- cubic Mg6ZrO8 (Fm-3m, cubic): HSE06 calculated least direct gap 6.30 eV, density 3.85 g/cm³, energy above competing phases 131 meV/atom
- olivine-type CaMgGeO4: HSE06 calculated least direct gap 5.56 eV
- hexagonal CdTe (P63mc, hexagonal): HSE06 calculated least direct gap 1.51 eV, density 5.64 g/cm³, energy above competing phases -355 meV/atom; vs expt.: CdTe (F-43m): band gap = 1.45 eV (bulk), density = 5.854 g/cm³ (given as specific gravity)
- tetragonal Ga2SiS (I-42d, tetragonal): HSE06 calculated least direct gap 2.30 eV, calculated band gap with spin-orbit coupling 2.09 eV
- AgCd2GaS4 (Pmn21): r2SCAN calculated least direct gap 1.58 eV; vs expt.: optical gap = 2.15 eV (orthorhombic, 300 K)
- monoclinic Cu2CdIn2S5 (Cm, monoclinic): HSE06 calculated least direct gap 1.01 eV, calculated band gap with spin-orbit coupling 1.01 eV, density 4.68 g/cm³, energy above competing phases 15 meV/atom
- monoclinic Cu6Zn3Sn3Se4S8 (Cm, monoclinic): HSE06 calculated least direct gap 0.93 eV, calculated band gap with spin-orbit coupling 0.92 eV
- monoclinic HgGa4Sb4Te (Cm, monoclinic): HSE06 calculated least direct gap 0.49 eV, density 6.04 g/cm³, energy above competing phases 10 meV/atom
- Sr4Ti5Si4O22 (C2/m): r²SCANh calculated least direct gap 3.33 eV, calculated band gap with spin-orbit coupling 3.33 eV, density 4.14 g/cm³, energy above competing phases -8 meV/atom
- antiperovskite Ca3BiN: HSE06 calculated least direct gap 1.05 eV
- KZnP (P63/mmc): HSE06 calculated least direct gap 1.67 eV
- tetragonal ordered Mg0.2Zn0.8Te (I-4, tetragonal): HSEsol calculated least direct gap 2.42 eV, calculated band gap with spin-orbit coupling 2.11 eV, density 5.30 g/cm³, energy above competing phases 9 meV/atom